At the r2SCAN molecular dynamics level, the Ga primary knock-on atom (PKA) in gallium nitride (P63mc) (wz structure, 4 N nearest neighbours, 192 atoms at 0 K, kick direction [-0.52 1 -0.48 0.13], angular offset 41° from a neighbour bond, impact parameter 0.5 Å relative to the Ga atom 3.2 Å along the path, one simulation with 46.9 eV kinetic energy given to the PKA) shows an instantaneous KE of the primary recoil (t = 5.93 fs) of 42.74 eV, an instantaneous KE of the primary recoil (t = 7.94 fs) of 39.97 eV, an instantaneous KE of the primary recoil (t = 12.11 fs) of 34.48 eV, an instantaneous KE of the primary recoil (t = 17.77 fs) of 22.67 eV, an instantaneous KE of the primary recoil (t = 26.19 fs) of 9.49 eV and an instantaneous KE of the primary recoil (t = 39.23 fs) of 5.23 eV.
According to GGA-PBEsol, Mn at the Σ7 (321)[-111] symmetric tilt grain boundary in bcc Mo (substituting for Mo, 2.69 solute atoms per nm²) (remark: the solute changed the boundary's structure; the functionals differ on the solute's moment) has a magnetic moment at the Mn solute site of 0.83 μ_B.
According to r²SCAN, C on Ge's site next to S on Ge's site in diamond-cubic Ge (Fd-3m) (at the measured lattice, charge 0, C3v symmetry, local vibrational mode: the highest of 2, 2-fold degenerate) has a harmonic wavenumber of 680 cm-1, a harmonic wavenumber for a supercell of 64 lattice sites with single-k-point sampling of 693 cm-1 and a harmonic frequency with ¹³C substituted for ¹²C at the defect C atom of 655 cm-1.
According to PBEsol ΔSCF on r2SCAN+rVV10 geometries, a surface O atom (bonded to H and 3 Al; donating an H bond to S; 0.1 Å above the adsorbate-free surface's top heavy atom) beside reacted EtSH (split into C2H5S (on Al) and H (on O)) on clean α-Al2O3(1-102) (surface coverage 0.82 nm⁻²) (remark: its lab check passed, but had no case like this; other products may be lower) has an EB(O 1s) (adsorbate-free surface E_vac = 0, calibrated to one experimental line) of 537.40 eV and an oxygen 1s core-electron binding energy shift (ΔCEBE) from the same level in the substrate of 1.28 eV.
According to HSE, Pd_Si in beta-silicon nitride (P63/m) (charge -3, spin 1/2, about C1 symmetry, nucleus: N with 3 Si at 1.72 to 1.77 Å, 3.14 Å from the atom with the most spin) has an isotropic hyperfine parameter A_iso of ¹⁴N of 4.79 MHz, a ¹⁴N anisotropic hyperfine constant b (A∥ = a + 2b) of 1.02 MHz, an e²Qq/h (¹⁴N) of -2.24 MHz, an asymmetry parameter η of 0.22, a local spin population from Voronoi analysis of 0.023 electrons and a site-projected net spin of s character (PAW sphere) of 0.002 electrons.
According to LAK on r2SCAN geometries, an O atom (bonded to 1 In, 1 Ga and 2 Zn; to 1 Ga and 2 Zn without the defect; 2.73 Å from the defect) at an O vacancy holding one H (charge +1; as H on metal; the missing O was bonded to 2 In and 2 Zn; nearest metals In at 1.9 Å, Zn at 2.0 Å, Zn at 2.4 Å, In at 2.6 Å and Ga at 3.5 Å) in In-Ga-Zn oxide (amorphous, 5:1:3 metal atomic ratio) (remark: such values missed their lab check; a learned potential made the glass) has a nuclear quadrupole coupling constant C_Q of ¹⁷O of 2.44 MHz.
At the ωB97M-V/SMD//B3LYP-D4 with no outer waters level, the aqueous conversion of [ScBr(H2O)5]²⁺ (octahedral, singlet) to [ScBr(H2O)7]²⁺ (square antiprismatic, singlet) (mass-balanced with liquid-phase water) (remark: not checked against measurements) shows a standard Gibbs energy change at 25 °C of 13.1 kJ/mol.
According to r²SCAN, Bi at the Σ13 (320) symmetric tilt grain boundary about [001] in fcc Cu (1 solute atom per 0.69 nm²) (remark: this method missed its lab check) has a minimum segregation energy over all sites, relative to a substitutional site in bulk Cu (negative if bound) of -1.47 eV.